At the harmonic transition-state theory on rev-vdW-DF2 level, the dissociation of adsorbed Si$_{2}$Cl$_{6}$ into adsorbed SiCl$_{2}$SiCl$_{3}$ and Cl on the Co/Si-terminated CoSi(100) surface (remark: this method missed its lab check on barriers; an adsorbate has partly split) shows a log10 k$_{b}$ (s⁻¹ per site, unit coverages) at 300 °C of 3.6. At the harmonic transition-state theory on optB88-vdW//rev-vdW-DF2 level, the reaction MoO2F2* → MoOF2* + O* on Mo(321) (remark: the same calculation in rev-vdW-DF2 missed its lab check on barriers; it probably has a faster way to split) shows a lg(k$_{fwd}$/s⁻¹) at 200 °C of 9.3, a lg(k$_{fwd}$/s⁻¹) at 300 °C of 9.9, a lg(k$_{fwd}$/s⁻¹) at 400 °C of 10.4, a log10 k$_{b}$ (s⁻¹ per site, unit coverages) at 300 °C of 6.9 and a log10 of the reaction probability per gas-surface collision at 300 °C of 0.0. At the r2SCAN + one-dimensional multiphonon theory with HSE06 coupling level, a pair made of a hydrogen interstitial defect and a germanium-for-gallium substitution in wurtzite gallium mononitride (total magnetic moment 1 μB for q = +1 and 0 μB for q = 0, metastable configuration at q = +1) (remark: one charge is never the lowest (negative U); the pair isn't bound at some charges; such values missed their lab check badly, and real capture can be far faster) shows a direct multiphonon electron capture cross-section at room temperature, charge state +1 of 1.2e-13 cm² and a hole capture cross section by direct multiphonon emission at room temperature for the defect in charge state 0 of 1.2e-16 cm². According to LDA, a 5-layer stack of MoS2 in AbA BcB CaC BcB CbC stacking (anion positions in capital letters, lowest atomic plane first) (remark: not checked against measurements) has a cell parameter a (kept at the isolated-layer value) of 3.120 angstrom, a ΔV (top vacuum − bottom vacuum) of -84.0 mV and a 2D sheet polarization normal to the plane (positive toward the top) of -0.744 pC/m. According to RPBE ΔSCF on r2SCAN+rVV10 geometries, an O atom (in OH; bonded to H, and to 3 Ta of the surface) of reacted acetic acid (split into C2H3O (on Ta) and OH (on Ta)) on bare Ta(110) slab (θ = 0.81 nm⁻²) (remark: not checked against measurements; other products may be lower) has a binding-energy shift ΔE$_{b}$ of the O 1s photoemission peak after adding the work function of the surface without adsorbates, taking O attached to H and C in gas-phase AcOH as zero of -2.64 eV. At the r2SCAN+rVV10 level, vacancy-compensated Ba-doped HfO$_{2}$ in the antipolar Pbca structure, 3.12% Ba on cation sites, 1.56% V_O on O sites (epitaxially strained to the (111) plane of the polar phase at +1% biaxial strain, in its own lowest-energy orientation, single Hf$_{31}$BaO$_{63}$ SQS) (remark: not checked against measurements) shows a ΔE relative to the polar Pca2_1 film of -13.4 meV per formula unit. At the rev-vdW-DF2 level, the reaction NbCp2* → Nb(cyclo[CCHCHCHCH])(Cp)* + H* on Si-terminated NbSi2(10-12) shows a TS C···H distance (bond cleavage) of 1.61 angstrom, a magnitude of the TS imaginary frequency with the slab atoms held fixed of 484 1/cm, a net atomic Bader charges summed over the adsorbate in the transition state of -0.03 e and a ΔE$_{ZPE}$‡ for the forward reaction of -0.12 eV. According to r2SCAN+rVV10, P21/c monoclinic HfO$_{2}$ with 3.12% La and 3.12% Sc cation-site substitution and 1.56% compensating O-site vacancies (fully relaxed, single Hf$_{30}$LaScO$_{63}$ SQS) (remark: not checked against measurements) has a B$_{H}$ of 180 GPa and a polycrystalline shear modulus in the Hill approximation of 98 GPa.